Computed values

Calculations on the reaction Hf(CH3COO)2* + CH3COOH(g) → Hf(CH3COO)3* + H* (on O) at a top Hf atom (originally bonded to 5 O) on bare amorphous HfO2 (1.19 nm² cell) with ωB97M-V//r²SCAN+rVV10 (remark: not checked against measurements; a state may be metastable; one patch of a glass that a learned potential made) yield a ligand uptake energy (negative = exothermic) of -1.19 eV.

Calculations on monoclinic ZrO2, space group P21/c, with Ge substituted on 18.8% of the cation sublattice (stress-free, one quasi-random Zr26Ge6O64 cell) with r²SCAN+rVV10 (remark: not checked against measurements; the monoclinic phase is strongly distorted) yield a Hill-averaged bulk modulus of 176 GPa and a Hill average of the shear modulus, μH of 76 GPa.